The (310) face of cubic vanadium oxide (V3O4) (Fd-3m) was studied in r²SCAN, where its specific surface energy equals 1.6 J m⁻².
the (111) cubic Cs2SnGeCl6 surface (Fm-3m) was studied in r²SCAN, where its specific surface energy equals 0.1 J m⁻².
The (101) face of monoclinic sodium vanadium hydride (Na3VH6) (P21/c) was studied in r2SCAN+rVV10, where its specific surface energy equals 0.4 J m⁻².
Within r2SCAN+rVV10, the (110) monoclinic Mg4Si2O7(OH)2·H2O surface (Cm) is found to have a specific surface energy of 0.8 J m⁻².
the (310) orthorhombic NbPO5 surface (C2221) was studied in r²SCAN (remark: perhaps lowered by a distortion), where its specific surface energy equals 0.2 J m⁻².
Within r²SCAN, the (010) face of orthorhombic molybdenum manganese carbide (MoMn2C) (Pnma) is found to have a specific surface energy of 2.3 J m⁻².
the (111) cubic intermetallic ScTaCo6 surface (Fm-3m) was studied in r²SCAN, where its specific surface energy equals 2.1 J m⁻².
The (311) face of cubic vanadium ruthenium arsenide (VRuAs) (F-43m) was studied in r²SCAN (remark: may be polar), where its specific surface energy equals 1.9 J m⁻².
the (0001) rhombohedral Li2Sc3P3S surface (R3m) was studied in r²SCAN, where its specific surface energy equals 0.5 J m⁻².
The (0001) surface of PtSnS3 (R3m) was studied in r2SCAN+rVV10, where its specific surface energy equals 0.2 J m⁻².
the (106) tetragonal Hf7Ta7O12H10 surface (P-4m2) was studied in r2SCAN+rVV10, where its specific surface energy equals 1.7 J m⁻².
the (102) tetragonal Cs9TaAs8I6 surface (P4) was studied in r2SCAN+rVV10, where its specific surface energy equals 0.2 J m⁻².
Within r²SCAN, the (11-1) monoclinic intermetallic Ta4Mn5CoAl2 surface (C2/m) is found to have a specific surface energy of 2.5 J m⁻².
Within r²SCAN, the (110) surface of Hf2MnCo (P4/mmm) is found to have a specific surface energy of 2.0 J m⁻².
the (231) tetragonal intermetallic WNi4 surface (I4/m) (no spin) was studied in r²SCAN, where its specific surface energy equals 2.9 J m⁻².
Within r²SCAN, the (110) surface of Ti2NbV (Fm-3m) is found to have a specific surface energy of 1.9 J m⁻².
the (001) orthorhombic RbK2LiGe3Si surface (Pmn21) was studied in r²SCAN, where its specific surface energy equals 0.3 J m⁻².
The (041) face of orthorhombic thallium silver bismuth fluoride (TlAgBiF6) (Cmmm) was studied in r²SCAN, where its specific surface energy equals 0.3 J m⁻².
Within r²SCAN, the (10-11) face of trigonal sodium iron oxide (NaFeO2) (P31c) (remark: may be polar) is found to have a specific surface energy of 0.8 J m⁻².
Within r²SCAN, the (101) triclinic Ni12Ga7GeAs4 surface (P1) (no spin) is found to have a specific surface energy of 1.4 J m⁻².
The (401) surface of Sm16AsS15 (Pmmm) was studied in r²SCAN, where its specific surface energy equals 0.7 J m⁻².
Within r²SCAN, the (103) tetragonal intermetallic Nb2Fe surface (I4/mmm) is found to have a specific surface energy of 2.3 J m⁻².
the (11-21) hexagonal Zr3Ta3Si2B surface (P-62m) was studied in r²SCAN, where its specific surface energy equals 2.4 J m⁻².
the (11-20) rhombohedral NaFe4In2SbO12 surface (R3) was studied in r2SCAN+U, where its specific surface energy equals 1.3 J m⁻².
Within r²SCAN, the (311) face of orthorhombic zirconium platinum silicide (Zr4PtSi4) (Amm2) is found to have a specific surface energy of 1.9 J m⁻².
Within PBEsol, the (100) surface of V4BeC4 (I4/m) is found to have a specific surface energy of 2.0 J m⁻².
Within r²SCAN, the (11-20) face of hexagonal cobalt gallium germanide (Co6GaGe) (P-6m2) is found to have a specific surface energy of 1.6 J m⁻².
Within r2SCAN+rVV10, the (10-13) trigonal Sr2AuCdSnBi surface (P3m1) is found to have a specific surface energy of 0.8 J m⁻².
Within r2SCAN+U, the (01-12) face of rhombohedral strontium chromium osmium oxide (Sr2CrOsO6) (R-3) (remark: may be polar) is found to have a specific surface energy of 1.4 J m⁻².
the (100) monoclinic Ca7Pm5Tl2Sn2N4 surface (P2/m) was studied in r2SCAN+rVV10, where its specific surface energy equals 1.2 J m⁻².
The (100) face of monoclinic Ba2Fe3O6(O2) (C2) was studied in r2SCAN+U (remark: perhaps lowered by a distortion), where its specific surface energy equals 0.7 J m⁻².
Within PBEsol, the (10-12) surface of Ti2Mn3Al (P63/mmc) (no spin) is found to have a specific surface energy of 2.9 J m⁻².